Simulation summary

## HfZr3O8 (space group P-1)
r2SCAN results
electronic permittivity by r2SCAN: 4.78

## Na$_{2}$Ti$_{4}$O$_{9}$ (sodium titanium oxide) (space group #12)
r2SCAN results
volume: 11.6 Å³ per atom

## AlGeTe (space group #166), start: r²SCAN
GW (G0W0@r2SCAN) results
calculated band gap: 1.39 eV

## Pt$_{4}$ZnGa$_{4}$Si$_{3}$ (platinum zinc gallium silicide) (space group #111)
r2SCAN results
volume: 16.7 Å³ per atom

## Th$_{5}$Ni$_{2}$Sb$_{4}$Te$_{4}$ (space group #82)
r2SCAN+rVV10 results
bulk modulus: 72 GPa

## DyICl$_{2}$ (space group #12)
the free ion's multiplets results
free f ion's effective moment at 300 K: 10.6 μB

## Os2B (space group P63/mmc)
r2SCAN results
density: 18.68 g/cm³
cohesive energy: 7.54 eV/atom
states at Fermi level: 0.397 per eV per atom

## rock-salt LaP (space group Fm-3m)
r2SCAN results
shear modulus: 48 GPa
Young's modulus: 118 GPa

## RbNi$_{12}$CuZn$_{9}$Sb$_{2}$ (space group #123)
r2SCAN results
density: 7.95 g/cm³
cohesive energy: 3.38 eV/atom
states at Fermi level: 0.298 per eV per atom

## Rh-Cu-Al compound RhCuAl$_{2}$ (space group #67), (221) surface plane
r2SCAN+rVV10 results
surface energy: 2.15 J/m²

## RbY4Ge5 (space group Cmcm)
PBEsol results
density: 5.10 g/cm³
energy above competing phases: 41 meV/atom
states at Fermi level: 0.55 per eV per atom

## TaWCN (space group #174)
r2SCAN results
density: 14.39 g/cm³
energy above competing phases: 200 meV/atom
cohesive energy: 7.65 eV/atom
states at Fermi level: 0.14 per eV per atom